Simulation summary

Within LAK on r2SCAN geometries, an O atom (bonded to 1 In and 3 Zn; 2.64 Å from the defect) at an O vacancy holding two H (charge +2; as one H on metal and a hydroxyl; the missing O was bonded to 2 Ga and 1 Zn; nearest metals Ga at 2.0 Å, Zn at 2.1 Å, Ga at 2.5 Å, Ga at 3.1 Å and In at 3.4 Å) in amorphous InGaZnO4 (remark: such values missed their lab check; a learned potential made the glass) is found to have an electric quadrupole coupling constant C_Q of the O-17 nucleus of -2.82 MHz.